Formula & Symmetry & Method & Remark & Result \\
\hline
Li₂MnOF₃ & P4₁, #76 & r2SCAN+U & - & computed smallest direct band-gap energy E_g,dir 2.11 eV \\
Zr₂NbZn & P4/mmm, #123 & DFT-r2SCAN & - & Zr-site V_zz 5.85 ×10²¹ V/m²; quadrupole asymmetry parameter for zirconium 0.00; abs(C_Q) for Zr 24.9 MHz; highest Zr NQR frequency 7.47 MHz; Nb-site V_zz 6.80 ×10²¹ V/m²; quadrupole asymmetry parameter for niobium 0.00 \\
K₂PmTbSe₄ & P2/m, #10 & r2SCAN+rVV10 & - & a-axis hole effective mass 0.53 m_e; b-axis hole mass m_h,b 0.53 m_e; out-of-plane hole effective mass (⊥ ab) 2.8 m_e \\
HfVCAs & P6₃mc, #186 & DFT-r2SCAN & metallic, and in good metals electrons carry most of the heat & K/G 1.49; longitudinal wave velocity 6.16 km/s; v_t 3.67 km/s; Debye-averaged speed of sound 4.06 km/s; Debye temperature 505 K; minimum lattice thermal conductivity κ_min 1.3 W m⁻¹ K⁻¹ \\
Ca₂Pd₃Ga₄Al & P4̄m2, #115 & DFT-r2SCAN & - & d_NN(Pd–Ga) 2.50 Å; d_NN(Ga–Al) 2.59 Å; d_NN(Ca–Ga) 3.17 Å \\
CaV₂O₄ & R3m, #160 & r2SCAN+U & - & average QTAIM charge of Ca 1.55 e; average QTAIM charge of V 1.91 e; average QTAIM charge of O -1.34 e \\
Mg₅Pd₂Zn₅ & Immm, #71 & DFT-r2SCAN & - & worst-axis resistivity scaling figure of merit ρ_0 × λ 16.4 ×10⁻¹⁶ Ω m² \\
Ba₂V₃F₁₀ & C2/m, #12 & r2SCAN+U & - & elastic constant C46 2.2 GPa \\
MgZr₄ & I4/m, #87 & DFT-r2SCAN & - & Zr 4d projected DOS at the Fermi level (states/eV per Zr atom) 1.04 \\
CeIrH₆ & R3̄m, #166 & DFT-r2SCAN & - & d_NN(Ir–H) 1.65 Å; d_NN(Ce–H) 2.55 Å \\
LaScPt₂Al & I4̄m2, #119 & DFT-r2SCAN & - & d_NN(Pt–Al) 2.65 Å; d_NN(Sc–Pt) 2.65 Å; d_NN(La–Pt) 3.28 Å \\
Zr₃MnN & Cmcm, #63 & DFT-r2SCAN & With all its spins parallel, the crystal lies 41 meV per spin above this order in r2SCAN, which is far less than in the model. So its spins don't follow the model, and none of these values can be relied on & mean atomic spin moment of manganese including its induced spin density 3.27 μ_B \\
C₇H₃NO₅W & P2₁/c, #14 & r2SCAN+rVV10 & - & average Bader volume of W 13.2 Å^3; average Bader volume of C 11.1 Å^3; average Bader volume of O 19.2 Å^3; average Bader volume of N 18.6 Å^3; average Bader volume of H 6.3 Å^3 \\
Cs₂YbInI₆ & Fm3̄m, #225 & r2SCAN+rVV10 & - & n(Cs 5p) per atom summed over filled states 6.0; DOS-weighted average of E − E_F over occupied Cs 5p states -8.94 eV; n(Yb 5d) per atom summed over filled states 1.9; n(Yb 4f) per atom summed over filled states 13.6; DOS-weighted average of E − E_F over occupied Yb 4f states -0.81 eV; n(In 5s) per atom summed over filled states 1.6 \\
Ca₇Ni₄Sn₁₃ & P4/m, #83 & DFT-r2SCAN & - & ħω_p 2.64 eV; square root of the mean-square Fermi velocity 3.77 ×10⁵ m/s; ρ_0 × λ 28.9 ×10⁻¹⁶ Ω m²; smallest principal plasma frequency 1.97 eV; maximum Drude plasma frequency 3.62 eV; resistivity scaling figure of merit ρλ for the best axis 16.3 ×10⁻¹⁶ Ω m² \\
CsHgCl₂ & I4/mmm, #139 & r2SCAN+rVV10 & - & imaginary dielectric function ε_2 (interband only) at 0.5 eV 3.1; imaginary dielectric function ε_2 (interband only) at 0.75 eV 2.1; imaginary dielectric function ε_2 (interband only) at 1 eV 1.8; imaginary dielectric function ε_2 (interband only) at 1.25 eV 1.7; imaginary dielectric function ε_2 (interband only) at 1.5 eV 1.7; imaginary dielectric function ε_2 (interband only) at 2 eV 2.4 \\